* V6MoFe (Cmmm, orthorhombic): r²SCAN E_f 0.0 eV per atom
* PbZnSeTe (P3m1, trigonal): GGA-PBEsol E_f -0.3 eV per atom